Simulation summary

Within ωB97M-V/SMD//B3LYP-D4 with no outer waters, aqueous-phase [Zn(NCS)(H2O)5]+ (octahedral, singlet, ligand bound by 1 N; ligand, in any protonation state: thiocyanate) is found to have a ligand N–Zn Wiberg bond order of 0.20, a WBI_min(Zn–OH2) of 0.10 and a maximum Zn–OH₂ Wiberg bond index of 0.11.